Simulation summary

formula; symmetry; theory; result
Na3TbTl4; R3m; r2SCAN; "ρ 8.00 g/cc; electronic density of states at the Fermi level N(E_F) 0.394 per eV per atom"
B2BaP4; C2; r2SCAN+rVV10; "ρ 3.40 g/cc; energy relative to competing phases 118 meV/atom; energy of cohesion 4.75 eV/atom"